rev-vdW-DF2 run on reaction Cu(hfac)(vtms)* → Cu(CF3C(O)CC(CF3)O)(vtms)* + H* on Al-terminated θ-CuAl2(001) precovered with 1.6 hfac per nm², 1.83 nm² cell, hfac: hexafluoroacetylacetonate, vtms: vinyltrimethylsilane, SiC5H12 (remark: the surface itself rearranges; the layer rearranges into a higher form than its reference, and a lower one may exist) finished: transition-state C–H bond length for the bond being broken = 1.72 Å, ν‡ (magnitude of the imaginary frequency, fixed slab) = 970 cm⁻¹, transition-state net Bader charge of the adsorbate = -3.27 e, ZPVE correction to the forward barrier height = -0.21 eV
rev-vdW-DF2 run on the reaction CH3CHCH* → CH3CCH* + H* on Al-terminated Ni2Al3(10-11) finished: transition-state C–H bond length for the bond being broken = 1.75 Å, ν‡ (magnitude of the imaginary frequency, fixed slab) = 688 cm⁻¹, transition-state net Bader charge of the adsorbate = -2.33 e, ZPVE correction to the forward barrier height = -0.13 eV
rev-vdW-DF2 run on the reaction Rh(EtCp)(cod)* + O* → Rh(cyclo[CH2CH2CHCHCH2CHCHCH])(EtCp)* + OH* on Rh(111) precovered with 7.6 O per nm², 1.57 nm² cell, cod: 1,5-cyclooctadiene (remark: the layer has a lower arrangement that the search missed; the layer rearranges into a higher form than its reference, and a lower one may exist; the search may have missed a lower arrangement of the layer) finished: transition-state C–H bond length for the bond being broken = 1.36 Å, d_TS(H-O), forming bond = 1.23 Å, ν‡ (magnitude of the imaginary frequency, fixed slab) = 1295 cm⁻¹, transition-state net Bader charge of the adsorbate = 0.11 e, ZPVE correction to the forward barrier height = -0.16 eV
rev-vdW-DF2 run on CHCHC–H bond-breaking step CH2CHC* → CHCHC* + H* on Al-terminated D023-ZrAl3(110) finished: transition-state C–H bond length for the bond being broken = 1.53 Å, ν‡ (magnitude of the imaginary frequency, fixed slab) = 740 cm⁻¹, transition-state net Bader charge of the adsorbate = -3.10 e, ZPVE correction to the forward barrier height = -0.14 eV
rev-vdW-DF2 run on reaction Ir(EtCp)(chd)* → Ir(cyclo[C(CHCH3)CHCHCHCH])(chd)* + H* on Ir(111) precovered with 3.7 NH per nm², 1.61 nm² cell, chd: 1,3-cyclohexadiene (remark: the layer has a lower arrangement that the search missed; the search may have missed a lower arrangement of the layer) finished: transition-state C–H bond length for the bond being broken = 1.50 Å, ν‡ (magnitude of the imaginary frequency, fixed slab) = 881 cm⁻¹, transition-state net Bader charge of the adsorbate = 0.09 e, ZPVE correction to the forward barrier height = -0.19 eV